First-principles data

formula	system	functional	remark	result
polar orthorhombic Hf$_{0.5}$Zr$_{0.5}$O$_{2}$ doped with 3.12% Ca (cation-site basis) with both compensating (1.56%) and uncompensated (1.56%) vacancies on the O sites	zero stress, single Zr$_{16}$Hf$_{15}$CaO$_{62}$ SQS, homogeneous polarization switching via Pbcm, O ions crossing the cation planes	GGA-PBEsol	the same calculation in r2SCAN+rVV10 missed its lab check; real films switch at far lower fields	E$_{c}$ (intrinsic, max. path slope, forward) 17.3 MV/cm; intrinsic coercive field for backward switching, from the steepest slope of the energy path 16.5 MV/cm
the aqueous cleavage of the Si-Br bond of Si(SiH3)3-Br (a cluster model of silicon after a halogen's etch) by water (helped by H3PO4)	3 further explicit waters, etchant at 1 mol/L, associative path	PBE0-D3(BJ)/SMD//B3LYP-D4	this method missed its lab check	free energy of the pre-reaction complex with respect to the isolated reactants at 25 °C 23.3 kJ/mol; free energy of the adduct intermediate relative to the isolated reactants at 25 °C 27.9 kJ/mol; Gibbs energy change from the separated reactants to transition state 2 (Si–Br bond scission accompanied by 2 hydrogen transfers) at 25 °C 28.3 kJ/mol; free energy of the product complex with respect to the isolated reactants at 25 °C 8.5 kJ/mol
initially bare Si(100), with buckled dimers (p(2×2)), after adsorbing 1.7 HCl per nm²	1.18 nm² cell	r2SCAN+rVV10	from a provisional projection	H-Si ICOHP (avg.), added H attached to 1 Si -6.12 eV; ICOBI_avg (H–Si) for added H with 1 H–Si bonds 0.94
bare Ru(0001) surface	reaction Ru(tmm)(CO)3 → Ru(tmm)(CO)2* + CO* (Ru(tmm)(CO)3 = tricarbonyl(trimethylenemethane)ruthenium) at a full inhibitor layer of iodoethane (bound by EtI → C2H4* + I* + ½ H2; 2.5 per nm²), less one molecule per cell,, at a gas pressure of 10 Pa, in a 1.57 nm² simulation cell	transition-state theory on optB88-vdW//r2SCAN+rVV10	not checked against measurements; from a constrained structure, not a true saddle; the inhibitors move aside, over an unknown barrier; the product can fall back, so it assumes a further step that takes 1 s; with estimated vibrations	log10 of the net turnover frequency in s⁻¹ at 150 °C, neglecting competing reactions -1.8; log10 of the net turnover frequency in s⁻¹ at 250 °C, neglecting competing reactions -1.5; log10 of the net turnover frequency in s⁻¹ at 350 °C, neglecting competing reactions -1.2